With DFT (r2SCAN), we obtain for a (010)-oriented surface of Co3Fe3Ge2 in Pmmm, no. 47 a surface energy of 2.0 J/m2.
Calculations on a (221)-oriented surface of ScBaO3 in Pm-3m, no. 221 with DFT (r2SCAN) yield a surface energy of 0.8 J/m2.
Calculations on a (10-12)-oriented surface of GaAu2Mg in P63/mmc, no. 194 with r2SCAN+rVV10 yield a surface energy of 1.2 J/m2.
With r2SCAN+rVV10, we obtain for the (100) surface of YbPd3B in Pm-3m a surface energy of 1.5 J/m2.